formula; space group; system; theory; remark; result
GeO2 on (001) germanium; -; "O atom (bonded to 1 Ge at 1.65 Å; 0.0 Å from the defect's centre; 5.1 Å into the amorphous GeO2 from the interface) at an O dangling bond (backed by one Ge) (charge -1; 5.1 Å into the amorphous GeO2 from the interface) in a stack"; HSE06 ΔSCF; "atoms' shifts narrowly missed their lab check; one small model of the interface"; change in the same atom's O 1s binding energy on introducing the defect -4.54 eV
reaction Rh(CH2CHCHCH2)(Cp)* + O* → Rh(CH2CHCCH2)(Cp)* + OH* on Rh(211) precovered with 7.9 O per nm²; -; 1.78 nm² cell; optB88-vdW//rev-vdW-DF2; "the same calculation in rev-vdW-DF2 missed its lab check on clean surfaces' barriers; the barrier may be too high, as the path starts above the reactants' lowest state; the layer rearranges into a higher form than its reference, and a lower one may exist; the clean surface's cell may differ in width; it binds differently on the clean surface"; ΔE_a,app (covered − clean), with gas-phase reference states 3.02 eV
amorphous In-Ga-Zn oxide (In:Ga:Zn = 1:4:1); -; "O atom (bonded to 2 Ga and 1 Zn; 3.55 Å from the defect) at an O vacancy holding one H (charge -1; as H on metal; the missing O was bonded to 1 In, 1 Ga and 1 Zn; nearest metals Ga at 1.5 Å, In at 1.8 Å, Zn at 2.3 Å, In at 3.4 Å and Ga at 3.6 Å)"; HSE06 on r2SCAN geometries; "such values missed their lab check; a learned potential made the glass; metals trap two of the electrons, and in HSE06 such forms are almost never as stable as charge +1"; C_Q (e²qQ/h) of ¹⁷O 6.29 MHz
amorphous phase of La2O3; -; reaction La-O + HCl → La-Cl + H-O of one molecule with one La-O bond, at one 2.33 Å bond picked for a low transition state, with the attacked La bonded to 5 O, and the leaving O to 3 La at angles of 104° and 141° to the bond, in the product; r2SCAN+rVV10; "a learned potential made the glass; other bonds change too; the molecule falls apart with no barrier; the attacked bond doesn't fully break"; "Bader effective charge of the La being attacked 2.08 e; Bader charge of the leaving oxygen -1.34 e; Bader effective charge of the Cl atom originating from the molecule -0.80 e; AIM charge on the hydrogen atom being transferred 0.57 e"
OSiMe3- and OH-terminated amorphous SiO2 (2.1 and 2.1 per nm², respectively); -; "surface Si atom (bonded to O and 2 C, and to O of the adsorbate; 1.9 Å below the adsorbate-free surface's top heavy atom) beside reacted benzaldehyde (turned into C8H9O (with CH3 from the slab, on Si)), coverage 0.69 per nm²"; r2SCAN ΔSCF on r2SCAN+rVV10 geometries; "its lab check passed, but had no case like this; one small patch, and a learned potential made the glass; the surface is metastable, as it has a lower form; other products may be lower"; "E_B(Si 2p3/2) (adsorbate-free surface E_vac = 0, calibrated to one experimental line) 106.48 eV; Si 2p3/2 chemical shift referenced to the substrate's own Si 2p3/2 line -1.91 eV; Si 2p3/2 initial-state shift vs. the substrate line -1.61 eV; final-state contribution to the Si 2p3/2 core-level shift relative to the substrate peak -0.30 eV"
the transition state of the gas-phase protolysis Ga(C2H5)3 + CH3SH → Ga(C2H5)2(CH3S) + C2H6; -; singlet path; ωB97X-D3(BJ); -; "imaginary frequency magnitude 1244 1/cm; length of the extra gallium-hydrogen bond connecting the two reaction partners 1.85 Å; Ga-H MBO (additional reactant–reactant bond) 0.13; net Hirshfeld charge on the first reactant moiety -0.01 e"
Ti2AlC; P63/mmc; Mg diffusion via vacancies, on Al's site, paired with a vacancy of Al; PBEsol on r2SCAN geometries; "the same calculation in r2SCAN missed its lab check; diffusion in real samples may be far faster"; Q with thermal equilibrium vacancies (relative to bulk Al) 3.83 eV
alpha-aluminium oxide; R-3c; Nb substituting for Al, net spin 0 μB at charge +2 and 1 μB at charge +1; r²SCAN; this method missed its lab check; "E(2+/1+) - E_VBM 2.93 eV; E_CBM - E(2+/1+) 4.22 eV"
zinc(II) selenide; -; Se on the Zn site, net spin 0 μB at charge 0 and 1 μB at charge -1; DD-r2SCAN; "a lower electronic state was found; such values missed their lab check"; "vertical defect-to-conduction-band transition energy, initial charge -1 1.86 eV; vertical emission energy for radiative capture of a hole by the defect in charge state -1 0.95 eV"
amorphous InGaZnO4 with 6.9 OH/nm²; -; "band of the skeletal bend at Al bonded to C and three O (mixed with the Ga-O stretch of O bonded to Al, Ga and Zn; the higher in wavenumber of 2 such; one mode per cell) at the reacting site before the step O-AlMe(OiPr)* + H2O → O-Al(OH)(OiPr)* + CH4 (earlier: AlMe2(OiPr) monomer binds at O-H and loses Me as CH4), 1.2 nm² cell"; rev-vdW-DF2; "not checked against measurements; one small patch, and a learned potential made the glass; less sure, as it couples to atoms that were held"; out-of-plane IR intensity per cell 44 km/mol
V_S–H pair near the amorphous HfO2/1L WS2 heterointerface; -; 1.5 Å into the monolayer WS2 from interface 1; HISS; "one site in one model; the passivant doesn't stay bonded at the defect; its depth differs with its charge; the same calculation in HSE06 missed its lab check"; "thermodynamic charge transition level ε(+1/0) relative to the valence band maximum of monolayer WS2 1.31 eV; thermodynamic charge transition level ε(0/-1) relative to the valence band maximum of monolayer WS2 2.01 eV"
Ru; P63/mmc; ordered alloy with W on 1 of 16 Ru sites, neutral Ru15W cell of symmetry P-6m2, in tension along [0001], other stresses relaxed; RPBE; "not checked against measurements; earlier instabilities weren't tested; the pure host has one before its peak"; "tensile σ_ideal (first true-stress peak) 40.9 GPa; engineering strain at the peak of the tensile stress–strain curve 11.9 %; relative change in ideal tensile strength (ITS) compared with the undoped material 2.8 %"
interstitial carbon close to the interface of SiO2 with the (1-100) face of 4H-SiC; -; 1.0 Å into the amorphous SiO2 from interface 2, bonded to 1 C + 1 O at charge +2, bonded to 1 C + 1 O + 1 Si at charge -2; TASK; "one site in one model; one charge is only metastable; includes a wider rearrangement of the stack; the defect moves or rebonds away from this site; not converged with the cell's size; the same calculation in HSE06 missed its lab check"; "E_t − E_v (+1/0), 4H-SiC -0.16 eV; E_t − E_v (0/-1), 4H-SiC 3.79 eV"
H interstitial in an amorphous Sn-Zn mixed oxide (Sn:Zn = 1:1 by moles of metal); -; 155-atom sample no. 1; HSE06 + transition-state theory with r2SCAN prefactors; "a learned potential made the glass; the activation energy is too high, to judge by measurements on In-Ga-Zn oxides"; "log10 diffusion coefficient (cm²/s) of the defect with charge +1 at T = 100 °C -20.0; log10 diffusion coefficient (cm²/s) of the defect with charge +1 at T = 200 °C -16.0; log10 diffusion coefficient (cm²/s) of the defect with charge +1 at T = 300 °C -13.4; log10 diffusion coefficient (cm²/s) of the defect with charge +1 at T = 400 °C -11.5"
oxygen diffusion from below toward the Pd(111) surface; -; the most weakly bound atom of an adsorbed layer of 5.0 O atoms/nm² (3 per cell), with the others left on the surface, from its most stable site up to 2.15 Å deep to that on the surface; r2SCAN+rVV10 + harmonic transition-state theory on rescaled rev-vdW-DF2 geometries and vibrations; not checked against measurements; "log₁₀ rate constant (s⁻¹) at 200 °C 11.0; log₁₀ rate constant (s⁻¹) at 300 °C 11.3; log₁₀ rate constant (s⁻¹) at 400 °C 11.6"
clean m-HfO2(001); -; "surface O atom (bonded to 3 Hf; 2.7 Å below the adsorbate-free surface's top heavy atom; one of 2 alike) beside intact adsorbed CHF3, coverage 0.95 per nm²"; r2SCAN+rVV10; "the surface is metastable, as it has a lower form; a bond of the surface opens"; "shortest O–Hf bond length 2.01 Å; maximum bond distance r_max(O–Hf) 2.12 Å"
Ru2Al3; I4/mmm; Os2Al3-type structure, in tension along [110], other stresses relaxed; r²SCAN; past the first instability in r2SCAN; "strain energy at 25% tensile strain 486.0 meV atom⁻¹; strain energy at 27.5% tensile strain 553.7 meV atom⁻¹; strain energy at 30% tensile strain 620.6 meV atom⁻¹"
reaction Ni(tmeda)Cl* + Al(CH3)3Cl* → Ni(tmeda)(CH3)Cl* + Al(CH3)2Cl* on Al/Ni-terminated NiAl(110); -; tmeda: tetramethylethylenediamine; harmonic transition-state theory on rev-vdW-DF2; "this method missed its lab check on barriers; a lower minimum lies just before the saddle; only an estimate, as no saddle converged; further bonds break past the saddle"; "log10 of the forward reaction rate per site in s⁻¹ at unit coverages and 200 °C 3.1; log10 of the forward reaction rate per site in s⁻¹ at unit coverages and 300 °C 4.7; log10 of the forward reaction rate per site in s⁻¹ at unit coverages and 400 °C 5.9"
amorphous indium-gallium oxide (3:1 In:Ga); -; "O atom (neighbours In at 2.03 Å (which has 4 O), In at 2.11 Å (5 O), In at 2.13 Å (6 O); 3.08 Å from the defect) at an O vacancy (charge +2; the missing O was bonded to 2 In and 1 Ga; nearest metals Ga at 2.0 Å, In at 2.5 Å, In at 3.0 Å, In at 3.2 Å and Ga at 3.4 Å), 1 eV broadening, energy scale calibrated to ZnO's measured peak"; r2SCAN with half a core hole; "such values missed their lab check; a learned potential made the glass; includes a lasting rearrangement of the glass"; "rising-edge energy at 0.25 Mb in the O K-edge absorption spectrum 530.93 eV; centre of gravity of the oxygen K-edge X-ray absorption spectrum over 528–548 eV 538.50 eV; O K-edge XAS peak position (1st of 4 peaks) 532.9 eV; O K-edge NEXAFS peak energy (2nd peak out of 4) 536.2 eV; photon energy at the 3rd of 4 O K-edge absorption maxima 539.1 eV; photon energy of the 4th of 4 absorption maxima at the oxygen K edge 544.0 eV"
H-terminated Si(100)-(2×1) (one H per dimer atom); -; "band of the antisymmetric Ir-O stretch of O bonded to C and Ir (mixed with the C-C stretch of CH3 bonded to C; one mode per cell) at the reacting site after the step Si-H* + Ir(acac)3 → Si-Ir(acac)2* + Hacac, 1.2 nm² cell"; GGA-PBEsol; the product may have lower forms; mean internuclear distance r of the bonds taking part in the stretch 1.995 Å
diffusion of the Co vacancy along the coincidence interface of B20 CoSi(001) with Ru(0001); -; matched at 5:15 surface cells, rotated by 11.6°, Ru strained by 2.5% and -1.4%; r²SCAN; "this method missed its lab check; an idealized interface; the host has moments that may be an artifact; not relaxed in its magnetic state; the saddle's electronic state is unsure; r2SCAN probably overstates its magnetism; the interface was relaxed in a higher electronic state"; "lowest-direction migration energy relative to bulk -1.01 eV; migration barrier in the easiest direction minus the bulk's, plus the segregation energy -1.67 eV"
Mn substituting for Ni at the (111) twin boundary in MnP-type NiSi; -; most stable site, one solute atom per 1.14 nm²; r²SCAN; -; "distance between the manganese solute and its closest silicon neighbor 2.42 Å; distance between the manganese solute and its closest nickel neighbor 2.71 Å; net Bader charge of the Mn solute 0.46 e; m_Hirshfeld of the Mn solute 2.78 μB; V_Vor(Mn solute) 13.5 Å3"
N on O's site with added H near the interface of amorphous Al2O3 on amorphous InGaZn4O7; -; 2.2 Å into the amorphous InGaZn4O7 from interface 1; HSE; "one site in one model; includes a wider rearrangement of the stack; the passivant doesn't stay bonded at the defect; not checked against measurements"; hydrogen binding energy (positive when bound, relative to the free atom) for a charge-conserving reaction at q = +3 3.47 eV
second transition state in the aqueous cleavage of the Si-C bond of SiF3-C6H5 (a cluster model of a low-k film, as made or after a plasma) by F⁻; -; "3 further explicit waters, etchant at 1 mol/L, associative path; at this point: Si-O forms"; ωB97M-V/SMD//B3LYP-D4; -; "Wiberg bond order (WBO) of the silicon–carbon bond to the leaving group 0.71; IAO partial charge of the central Si 1.93 e; net atomic charge of the leaving C from IAO population analysis -0.44 e; Wiberg bond index of the forming Si–O bond 0.07"
N on O's site near the interface of SiO2 on the polar faces of GaN; -; 1.3 Å into the amorphous SiO2 from interface 1, the Ga face, (0001), of GaN against SiO2, at a site bonded to 1 Ga + 1 Si; HISS; "one site in one model; the same calculation in HSE06 missed its lab check"; U_eff (q = 0) 1.26 eV
monoclinic ZrO2; P21/c; Cl on O's site next to La on Zr's site, charge -1, spin 1/2, on the O site with 3 Zr at a mean 2.09 Å, about C1 symmetry, nucleus: Zr with 7 O at 2.05 to 2.28 Å, 5.57 Å from the atom with the most spin; HSE; "hardly checked against measurements for such a metal; much of the isotropic part may be the PAW potential's error; the isotropic part is numerically unsure by about 3 MHz; the orbital term is left out, and may be large; the isotropic part lacks core polarization"; "smallest-magnitude principal value of the ⁹¹Zr hyperfine tensor -4.46 MHz; ⁹¹Zr hyperfine interaction tensor eigenvalue of second-largest magnitude -5.17 MHz; A(⁹¹Zr) principal value (largest in magnitude) -5.51 MHz"
splitting of chemisorbed Ti(CH3)Cl3 into adsorbed Ti(CH2)Cl3 and a hydrogen adatom on Al-terminated Al3Ti(110); -; -; r2SCAN+rVV10//rev-vdW-DF2; the same calculation in rev-vdW-DF2 missed its lab check; "activation energy from the adsorbed reactant 1.34 eV; E_TS relative to the gas-phase reactant -1.00 eV"
polar orthorhombic (Pca21) Hf0.5Zr0.5O2 with Sr on 3.12% of the cation sites and compensating vacancies on 1.56% of the O sites; -; (111) film at +3% biaxial strain, one quasi-random Zr16Hf15SrO63 cell, lowest unconstrained path found for polarization reversal in 32 formula units; r2SCAN+rVV10; "not checked against measurements; the saddle is unconfirmed"; polarization switching barrier 11.1 meV per formula unit
short-circuited capacitor of tetragonal P4mm PbZr0.5Ti0.5O3(001) with Co-terminated CoAl(001) electrodes; -; 17 cation planes thick, ending in (Zr,Ti)O2, ordered alloy, CsCl-type CoAl strained to fit the film, abrupt single-domain model, at the interface that the polarization points toward; r2SCAN+rVV10; not checked against measurements; "areal density of contacts between zirconium in the film and cobalt in the electrode 12.6 per nm²; shortest contact distance between film Zr and electrode Co atoms 2.65 Å; average length of interfacial contacts between Zr atoms of the film and Co atoms of the electrode 2.65 Å; areal density of contacts between zirconium in the film and aluminum in the electrode 3.1 per nm²; shortest contact distance between film Zr and electrode Al atoms 3.01 Å; average length of interfacial contacts between Zr atoms of the film and Al atoms of the electrode 3.01 Å"
bare Ge(100), with buckled dimers (p(2×2)); -; reaction AlMe3 → AlMe2* + Me* (dissociative adsorption), 1.28 nm² cell; RPBE//r2SCAN+rVV10; not checked against measurements; "energy of reaction, from isolated reactants to product -0.89 eV; reaction energy ΔE, separated reactants → product, at the most favorable site found -0.87 eV"
5L-WS2 in the AbA/BaB/AcA/CbC/BcB stacking configuration; -; sites lettered from the bottom, anions in capitals; rev-vdW-DF2; "not checked against measurements; this method probably binds layers somewhat too strongly"; E_b per interface 22.71 meV/Å²
MgO; Fm-3m; Ga on Mg's site, charge 0, spin 1/2, about Oh symmetry, nucleus: Mg with 6 O at 2.10 to 2.11 Å, 5.16 Å from the atom with the most spin, mean of 24 alike; DD-PBE0 on HSE06 geometries; "this charge is never the stable one; the isotropic part lacks core polarization"; "A_iso(²⁵Mg) -0.36 MHz; anisotropic ²⁵Mg hyperfine coupling constant b (A∥ = a + 2b) -0.03 MHz"